Computed values

Q: What does RPBE//r2SCAN+rVV10 give for the etch step (*Si)2(*SiH)Si(CH3) + HCl(g) → (*Si)2SiCl(CH3) + *SiH2 (HCl breaking the Si-Si dimer bond) on Si(100)-(2×1), with one H on each dimer atom (1.18 nm² cell) (remark: not checked against measurements)?
A: The binding energy of the reactant to the surface (negative if bound) is 0.06 eV and the relative energy of the product (separated reactants = 0) is 0.08 eV.

Q: What does r²SCAN give for wurtzite GaN with Be on 8.33% of the cation sites and O on 8.33% of the anion sites (stress-free, one quasi-random Ga44Be4N44O4 cell, single domain) (remark: not checked against measurements)?
A: The elastic stiffness constant C11 is 302 GPa, the elastic stiffness constant C12 is 98 GPa, the elastic stiffness constant C13 is 78 GPa, the elastic stiffness constant C33 is 386 GPa and the elastic stiffness constant C44 is 92 GPa.

Q: What does r2SCAN molecular dynamics give for the recoil ejection of W from the surface of W(100) without adsorbates (8.911 eV of kinetic energy imparted along the outward normal to the outermost W, bound to the surface by 9 W–W bonds, 0.80 nm² supercell at 0 K, one MD run)?
A: The potential energy change ΔV at 17.16 fs along the trajectory is 1.09 eV, the potential energy change ΔV at 37.05 fs along the trajectory is 2.86 eV, the potential energy change ΔV at 60.09 fs along the trajectory is 4.42 eV, the potential energy change ΔV at 82.45 fs along the trajectory is 5.46 eV, the potential energy change ΔV at 114.15 fs along the trajectory is 6.49 eV and the potential energy change ΔV at 150.06 fs along the trajectory is 7.25 eV.

Task: estimate the scalar-relativistic LDA result for the Cs + Tl system (two neutral atoms in free space) (lowest electronic state found, relative to the separated-atom limit) (remark: not checked against measurements).
Answer: energy relative to the separated atoms at R = 0.4 Å 9303.1 eV, energy relative to the separated atoms at R = 0.45 Å 6534.1 eV, energy relative to the separated atoms at R = 0.5 Å 4748.8 eV, energy relative to the separated atoms at R = 0.6 Å 2654.0 eV, energy relative to the separated atoms at R = 0.7 Å 1542.8 eV and energy relative to the separated atoms at R = 0.8 Å 944.3 eV

Q: What does r²SCAN give for Ni on Al's site in alpha-Al2O3 [R-3c] (charge +1) (remark: such values missed their lab check, which had only other elements)?
A: The initial-state ΔBE(Al 2p) vs. defect-free crystal (single atom at r = 2.6 Å from defect center) is 0.58 eV, the mean initial-state Al 2p binding energy shift of 3 atoms at 2.8 Å from the defect centre, relative to the pristine crystal is 0.40 eV, the mean initial-state Al 2p binding energy shift of 2 atoms at 3.3 Å from the defect centre, relative to the pristine crystal is 0.36 eV and the initial-state ΔBE(Al 2p) vs. defect-free crystal (single atom at r = 3.5 Å from defect center) is 0.45 eV.

Q: What does HSE06 ΔSCF give for an O atom (bonded to 1 H at 0.98 Å, 1 Si at 1.68 Å and 1 Ga at 1.92 Å; bonded to the added H; 2.9 Å into the amorphous SiO2 from the interface at the N face (000-1) of GaN) at interstitial H (charge +1; 3.6 Å into the amorphous SiO2 from the interface at the N face (000-1) of GaN) in a stack of slab of GaN with SiO2-covered polar faces (remark: atoms' shifts narrowly missed their lab check; one small model of the interface)?
A: The O 1s binding energy shift relative to the average inside the defect-free amorphous SiO2 is 1.95 eV.

Task: estimate the r²SCAN result for Ca on Pt's site at the top of the slip by 1/6[11-2] on (111) in cubic Pt [Fm-3m] (remark: not checked against measurements).
Answer: E_seg at the site nearest the fault plane, negative for binding -0.220 eV and change in fault energy per 1% of sites, estimated for a dilute random solid solution -16.0 mJ/m²

Task: estimate the HSE06 result for interstitial H near the interface of SiO2 on the polar faces of 4H-SiC (2.0 Å into the amorphous SiO2 from interface 2, the C face, (000-1), of 4H-SiC against SiO2, bonded to 1 O at charge +1, bonded to 1 C at charge -1, Fermi level at the VBM of 4H-SiC, against H2 molecules) (remark: one site in one model; the H stays a proton, with its electrons on the stack's own atoms; not checked against measurements).
Answer: defect formation energy in charge state 0 0.64 eV

Task: estimate the BEEF-vdW on rescaled rev-vdW-DF2 geometries result for O in place of one Si atom 5.1 Å below the Si-terminated C49-TiSi2(021) surface (axes a < c < b, O relaxes off the site) (remark: the same calculation in rev-vdW-DF2 missed its lab check on pure metals; the real surface would probably be partly covered by its own adatoms).
Answer: substitution energy of O for Si (O referenced to gas-phase H2O minus H2, Si to solid Si) 2.21 eV

Q: What does r²SCAN give for an O atom (bonded to 1 In, 1 Ga and 1 Zn; 2.97 Å from the defect) at interstitial H (charge +1; as a hydroxyl; nearest metals Ga at 2.5 Å, Zn at 2.6 Å, Zn at 2.6 Å, Ga at 2.7 Å and In at 2.7 Å) in amorphous phase of In-Ga-Zn-O with 1:1:2 cation stoichiometry (remark: such values missed their lab check; a learned potential made the glass)?
A: The oxygen-17 quadrupolar coupling C_Q is 5.06 MHz and the quadrupole asymmetry parameter η is 0.34.

Q: What does PBEsol (partly with r2SCAN force constants) + T-matrix and Boltzmann transport give for a substitutional Zr impurity at the Al site (ZrAl) in AlAs (N_defect = 1e20 cm^-3, charge state +1, free-carrier scattering omitted) (remark: the same calculation in r2SCAN missed its lab check on dopants that give free carriers)?
A: The LTC at 300 K with the defect modelled solely by its mass difference ΔM is 42.2 W m⁻¹ K⁻¹.

Task: estimate the PBEsol result for La2O3 [P-3m1] (A-type structure, in tension along [10-10], other stresses relaxed).
Answer: true stress at 25.6% elongation 11.8 GPa, true stress at 26.2% elongation 11.2 GPa and true stress at 27.5% elongation 9.66 GPa

Q: What does r2SCAN+rVV10 give for La-doped wurtzite Al0.67Sc0.33N with La on 16.7% of cation sites (film orientation (0001), +1% biaxial strain, Al24Sc16La8N48 simulation cell, one quasi-random structure) (remark: this method missed its lab check)?
A: The kt^2 is 15.4 %.

Q: What does r²SCAN give for a Ga atom (bonded to 4 O; 2.27 Å from the defect) at interstitial H (charge +1; as a hydroxyl; nearest metals Ga at 2.3 Å, Ga at 2.3 Å, Zn at 2.5 Å, In at 2.9 Å and In at 3.0 Å) in low-density non-crystalline InGaZnO4 (mass density 5.53 g/cm³) (remark: such values missed their lab check; a learned potential made the glass; includes a lasting rearrangement of the glass; the sign means little, as η is near 1)?
A: The NQCC C_Q for Ga-71 is 14.3 MHz and the quadrupole asymmetry parameter η is 0.96.

Q: What does ωB97X-D3(BJ) give for gaseous WFCl3⁺ (doublet, cation of: trichlorofluorotungsten)?
A: The Hirshfeld charge on W is 0.81 e, the Hirshfeld charge on F is -0.09 e, the lowest Cl Hirshfeld atomic charge is 0.09 e, the max. Hirshfeld charge on one Cl atom is 0.10 e, the Hirshfeld spin on W is 0.72 and the Hirshfeld spin on F is 0.04.

Task: estimate the ωB97M-V//ωB97X-D3(BJ) result for the gas-phase dissociative electron attachment e⁻ + YOBr → YBr + O⁻ (remark: not checked against measurements).
Answer: 0 K thermochemical threshold energy 5.12 eV